| Crystal | Space group | Case | Functional | Remark | Result |
|---|---|---|---|---|---|
| rhombohedral Zn3In2Se6 | R3 | under uniaxial strain of +1.5% in the [11-20] direction | DFT-r2SCAN | - | hole mass (harmonic mean over directions) 0.379 m_e; energy relative to the unstrained cell 1.024 meV/atom; uniaxial stress, positive in tension 0.876 GPa |
| rhombohedral LiNCO | R-3 | - | vdW-DF3-opt2 | - | hole mass (harmonic mean over directions) 2.951 m_e |
| rhombohedral Ca2LaBiO6 | R-3 | - | DFT-r2SCAN | doubtful | hole mass (harmonic mean over directions) 2.786 m_e |
| orthorhombic SnGeO4 | Cmmm | - | mBJ | - | hole mass (harmonic mean over directions) 1.647 m_e |
| monoclinic BaZrO3 | P21/m | - | GLLB-SC | doubtful | hole mass (harmonic mean over directions) 9.012 m_e |
| triclinic C8H6N2O2Se4 | P-1 | - | optB88-vdW | - | hole mass (harmonic mean over directions) 0.480 m_e |
| LiAlSe2 | I-42d | -0.8% uniaxial strain along [100] | DFT-r2SCAN | - | hole mass (harmonic mean over directions) 0.606 m_e; energy relative to the unstrained cell 0.083 meV/atom; uniaxial stress, positive in tension -0.203 GPa |
| Li2AgF3 | P-3m1 | at 6 GPa | EV93 | doubtful | hole mass (harmonic mean over directions) 2.923 m_e |
| rhombohedral KTlC2O6 | R-3 | - | DFT-PBEsol | doubtful | hole mass (harmonic mean over directions) 3.295 m_e |
| monoclinic Rb2H4AsPO8 | C2 | - | DFT-r2SCAN | doubtful | hole mass (harmonic mean over directions) 6.088 m_e |
| tetragonal Cd4S2SeTe | P-4m2 | - | DFT-r2SCAN | doubtful | hole mass (harmonic mean over directions) 0.285 m_e |
| orthorhombic TaVO5 | Pmc21 | +4.5% (001) biaxial strain | LAK | doubtful | hole mass (harmonic mean over directions) 5.140 m_e |
| orthorhombic CO2 | Pnma | - | DFT (LDA) | - | hole mass (harmonic mean over directions) 4.195 m_e |
| monoclinic BiCrCl6 | C2 | - | r2SCAN+rVV10 | doubtful | hole mass (harmonic mean over directions) 2.543 m_e |
| trigonal Ga5Al3Te3Se5 | P3m1 | at 1 GPa | GLLB-SC | - | hole mass (harmonic mean over directions) 0.303 m_e |
| Pb8S5Se3 | C2/m | C2/m order with 46% unlike pairs | DFT-r2SCAN | doubtful | hole mass (harmonic mean over directions) 0.145 m_e |
| CBr4N2S3 | Pna21 | at 3 GPa | DFT (LDA) | - | hole mass (harmonic mean over directions) 2.108 m_e |
| orthorhombic PbH3F | Pnma | - | rVV10 | - | hole mass (harmonic mean over directions) 1.177 m_e; shear modulus (Hill average) 3.59 GPa; Young's modulus (Hill average) 9.76 GPa; Poisson's ratio (Hill average) 0.359 |
| Cd3Be2STe4 | Cm | - | PBEsol+D3(BJ) | doubtful | hole mass (harmonic mean over directions) 0.265 m_e |
| zircon LuVO4 | - | under uniaxial strain of +1% in the [110] direction, other dimensions fixed | DFT-PBEsol | doubtful | hole mass (harmonic mean over directions) 6.655 m_e |
| Ge2TeS3 | C2 | - | AM05 | doubtful | hole mass (harmonic mean over directions) 1.440 m_e |
| BiSe2 | P-1 | at 4 GPa | r2SCAN+D3(BJ) | - | hole mass (harmonic mean over directions) 0.235 m_e |
| As2S2Se | R3m | +0.5% biaxial strain in the (0001) plane | LAK | doubtful | hole mass (harmonic mean over directions) 0.477 m_e |
| monoclinic Ag2CdSiS3Te | Cm | - | DFT-r2SCAN | - | hole mass (harmonic mean over directions) 0.768 m_e |